Computed values

1. α-Al₂O₃ (space group R3̄c), Sc_Al, using elemental reference phases for the atomic chemical potentials: r2SCAN with HSE06 band edges (remark: not checked against measurements) formation energy with the Fermi level at midgap -0.34 eV, ground-state defect charge for EF − EV = Eg/2 0.00 e
2. Ta₃N₅ (space group Cmcm), Cᵢ, using elemental reference phases for the atomic chemical potentials: r2SCAN with HSE06 band edges (remark: a lower state may be missing; not checked against measurements) formation energy with the Fermi level at midgap 0.82 eV, ground-state defect charge for EF − EV = Eg/2 4 e
3. bixbyite In₂O₃, S_O, using elemental reference phases for the atomic chemical potentials: HSE (remark: not checked against measurements) formation energy with the Fermi level at midgap 2.62 eV, ground-state defect charge for EF − EV = Eg/2 2 e, E_form at the VBM (q = +4) -2.29 eV, E_form at the VBM (q = +2) 0.02 eV, E_form at the VBM (q = 0) 3.10 eV
4. zincblende AlP, W_Al, using elemental reference phases for the atomic chemical potentials: r2SCAN with HSE06 band edges (remark: not checked against measurements) formation energy with the Fermi level at midgap 3.31 eV, ground-state defect charge for EF − EV = Eg/2 1 e
5. As₂Se₃ (space group C2/m), Fᵢ, using elemental reference phases for the atomic chemical potentials: r2SCAN+rVV10 with HSE06 band edges (remark: a lower state may be missing; not checked against measurements) formation energy with the Fermi level at midgap -1.85 eV, ground-state defect charge for EF − EV = Eg/2 -1 e
6. cubic Y2O3 (space group Ia-3), In on Y's site, on the 8a site with 6 O neighbours at a mean 2.28 Å, with the pure elements as reservoirs: rev-vdW-DF2 with HSE06 band edges (remark: not checked against measurements) formation energy with the Fermi level at midgap 5.42 eV, ground-state defect charge for EF − EV = Eg/2 0.00 e
7. beta-MoSi₂ (space group P6₂22), B_Si, using elemental reference phases for the atomic chemical potentials: r2SCAN with HSE06 band edges (remark: an unsure finite-size correction; not checked against measurements) formation energy with the Fermi level at midgap 1.02 eV, ground-state defect charge for EF − EV = Eg/2 -1 e
8. CuAu-ordered GaAlAs₂ (space group P4̄m2), Znᵢ, ordered structure, atoms exchanged with the bulk elements: HSE (remark: a lower state may be missing; not checked against measurements) formation energy with the Fermi level at midgap 2.24 eV, ground-state defect charge for EF − EV = Eg/2 2 e, E_form at the VBM (q = +2) 0.40 eV, E_form at the VBM (q = +1) 1.49 eV, E_form at the VBM (q = 0) 2.78 eV
9. α-GeTe (space group R3m), Na_Ge, using elemental reference phases for the atomic chemical potentials: rev-vdW-DF2 with HSE06 band edges (remark: not checked against measurements) formation energy with the Fermi level at midgap -1.40 eV, ground-state defect charge for EF − EV = Eg/2 -1 e
10. ZrO₂ (space group P4₂/nmc), Arᵢ, using elemental reference phases for the atomic chemical potentials: HSE (remark: a lower state may be missing; not checked against measurements) formation energy with the Fermi level at midgap 7.47 eV, ground-state defect charge for EF − EV = Eg/2 0.00 e, E_form at the VBM (q = +4) -0.35 eV, E_form at the VBM (q = +2) 2.90 eV, E_form at the VBM (q = 0) 7.47 eV, E_form at the VBM (q = -1) 12.85 eV
11. cubic BAs (space group F4̄3m), Mo_B, using elemental reference phases for the atomic chemical potentials: HSE (remark: a hybrid suits this metal reservoir poorly; not checked against measurements) formation energy with the Fermi level at midgap 4.43 eV, ground-state defect charge for EF − EV = Eg/2 0.00 e, E_form at the VBM (q = +1) 3.83 eV, E_form at the VBM (q = 0) 4.43 eV, E_form at the VBM (q = -1) 5.72 eV
12. rhombohedral BaTiO3 (space group R3m), Ga on Ti's site, with the pure elements as reservoirs: rev-vdW-DF2 with HSE06 band edges (remark: not checked against measurements) formation energy with the Fermi level at midgap 4.91 eV, ground-state defect charge for EF − EV = Eg/2 -1 e
13. β-Si₃N₄, Crᵢ, using elemental reference phases for the atomic chemical potentials: r2SCAN with HSE06 band edges (remark: a lower state may be missing; not checked against measurements) formation energy with the Fermi level at midgap 3.15 eV, ground-state defect charge for EF − EV = Eg/2 1 e
14. Cu₂O (space group Pn3̄m), Cr_Cu, using elemental reference phases for the atomic chemical potentials: HSE (remark: a hybrid suits this metal reservoir poorly; not checked against measurements) formation energy with the Fermi level at midgap -0.59 eV, ground-state defect charge for EF − EV = Eg/2 0.00 e, E_form at the VBM (q = +1) -1.39 eV, E_form at the VBM (q = 0) -0.59 eV
15. rutile TiO2 (space group P42/mnm), B on O's site, with the pure elements as reservoirs: rev-vdW-DF2 with HSE06 band edges (remark: an unsure finite-size correction; not checked against measurements) formation energy with the Fermi level at midgap -1.94 eV, ground-state defect charge for EF − EV = Eg/2 5 e
16. zincblende InAs, Cl_As, using elemental reference phases for the atomic chemical potentials: r2SCAN+rVV10 with HSE06 band edges (remark: not checked against measurements) formation energy with the Fermi level at midgap -0.85 eV, ground-state defect charge for EF − EV = Eg/2 2 e
17. Al₇BN₈ (space group Cm), C_B, ordered structure, atoms exchanged with the bulk elements: r2SCAN with HSE06 band edges (remark: not checked against measurements) formation energy with the Fermi level at midgap 4.49 eV, ground-state defect charge for EF − EV = Eg/2 1 e
18. 3R-MoS₂, Siᵢ, using elemental reference phases for the atomic chemical potentials: HSE (remark: a lower state may be missing; not checked against measurements) formation energy with the Fermi level at midgap 3.19 eV, ground-state defect charge for EF − EV = Eg/2 2 e, E_form at the VBM (q = +2) 1.85 eV, E_form at the VBM (q = 0) 3.91 eV
19. gamma-InSe (space group R3m), Sn_Se, Wyckoff 3a site with 3 In neighbours, mean distance 2.65 Å, chemical potentials set to the elemental phases: HSE (remark: not checked against measurements) formation energy with the Fermi level at midgap 3.04 eV, ground-state defect charge for EF − EV = Eg/2 0.00 e, E_form at the VBM (q = 0) 3.04 eV, E_form at the VBM (q = -1) 3.78 eV, E_form at the VBM (q = -2) 4.91 eV
20. hexagonal InN, H_N, using elemental reference phases for the atomic chemical potentials: HSE (remark: an unsure finite-size correction; not checked against measurements) formation energy with the Fermi level at midgap -0.28 eV, ground-state defect charge for EF − EV = Eg/2 2 e, E_form at the VBM (q = +2) -0.96 eV
21. β-Ga₂O₃, Gd_Ga, Wyckoff letter i, multiplicity 4, first shell of 6 O, mean neighbour distance 2.00 Å, atoms exchanged with the pure elements: r2SCAN with HSE06 band edges (remark: the guest's 4f shell is frozen; not checked against measurements) formation energy with the Fermi level at midgap -2.93 eV, ground-state defect charge for EF − EV = Eg/2 0.00 e
22. InSb-I, Feᵢ, using elemental reference phases for the atomic chemical potentials: rev-vdW-DF2 with HSE06 band edges (remark: an unsure finite-size correction; a lower state may be missing; not checked against measurements) formation energy with the Fermi level at midgap 2.08 eV, ground-state defect charge for EF − EV = Eg/2 2 e
23. 3C-SiC (space group F4̄3m), Asᵢ, using elemental reference phases for the atomic chemical potentials: r2SCAN with HSE06 band edges (remark: a lower state may be missing; the guest may have taken a host atom's site; not checked against measurements) formation energy with the Fermi level at midgap 8.52 eV, ground-state defect charge for EF − EV = Eg/2 2 e
24. hexagonal MoTe₂, N_Te, using elemental reference phases for the atomic chemical potentials: r2SCAN+rVV10 with HSE06 band edges (remark: not checked against measurements) formation energy with the Fermi level at midgap 0.95 eV, ground-state defect charge for EF − EV = Eg/2 -1 e